DFT results

compound & space group & case & functional & remark & result \\
\hline
chlorinated monoclinic HfO2(-111), with 9.2 Cl per nm² & - & reaction Hf(CO)* + 4 Cl* → Hf vacancy + HfCl4(CO)(g) at a top Hf atom (originally bonded to 4 O and 3 Cl), 1.31 nm² cell & rev-vdW-DF2//r2SCAN+rVV10 & not checked against measurements; includes the strain of a crowded layer; may include a rearrangement of the surface & E_des of the etch product 1.41 eV \\
hexagonal gallium(III) nitride & - & Mn_Ga-V_Ga, net magnetization 3 μB (q = -2), 4 μB (q = -3) & DFT-r2SCAN & such energies were too low in their lab check & Franck-Condon photoionization energy for electron release from charge -3 0.72 eV; vertical PL energy, valence band hole captured by the defect at q = -3 1.64 eV \\
gas-phase DEA reaction TaCl₅(NH₃) + e⁻ → TaCl₄(NH₃)⁻ + Cl & - & - & B2GP-PLYP-D3(BJ)//ωB97X-D3(BJ) & not checked against measurements & thermochemical onset at 0 K 2.39 eV \\
nitrided SiO₂/4H-SiC(112̄0) & - & Si vacancy with added 4 H (charge 0; 1.9 Å into the 4H-SiC from the interface; nearest its centre are H at 1.0 Å, H at 1.0 Å and H at 1.2 Å) in a stack & PBEsol on HSE06 geometries & atoms' shifts narrowly missed their lab check; one small model of the interface & change in Si 2p binding energy on introducing the defect (initial-state model, 2-atom average at 3.1 Å from the defect centre) -0.07 eV; initial-state C 1s binding energy shift due to the defect, for a single atom 3.1 Å from the defect centre 0.07 eV; initial-state Si 2p binding energy shift due to the defect, for a single atom 3.2 Å from the defect centre -0.14 eV; initial-state O 1s binding energy shift due to the defect, for a single atom 3.2 Å from the defect centre 0.11 eV; change in Si 2p binding energy on introducing the defect (initial-state model, 4-atom average at 3.3 Å from the defect centre) -0.15 eV; initial-state Si 2p binding energy shift due to the defect, for a single atom 3.4 Å from the defect centre -0.07 eV \\
Ru(Me-amd) adsorbed on Ru/Si-terminated CsCl-type RuSi(110) & - & Me-amd: N,N'-dimethylacetamidinate & rev-vdW-DF2 & this method missed its lab check & formation energy relative to Ru(s), CH₄(g), NH₃(g) and H₂(g) 4.72 eV \\
surface-bound SiI₃CH₂CHCH₂ on IrSi (011) in the b < a < c axis setting, Si-terminated & - & - & r2SCAN+rVV10//rev-vdW-DF2 & the same calculation in rev-vdW-DF2 missed its lab check & adsorbate binding energy (negative = attractive) -1.96 eV; formation energy ΔEf with respect to gaseous CH₄, SiH₄, HI and H₂ -0.88 eV \\
4H-SiC & P63mc & interstitial Ar, in the lowest form on its migration path & DFT-HSE06 & not checked against measurements & relaxation volume in charge state 0 19.5 Å^3 \\
gas-phase reaction CH2CCCCH2 → CH2CCCCH + H & - & - & ωB97M-V//PBE0-D3(BJ) in PySCF & - & reaction enthalpy ΔrH at T = 298 K 339.0 kJ mol⁻¹ \\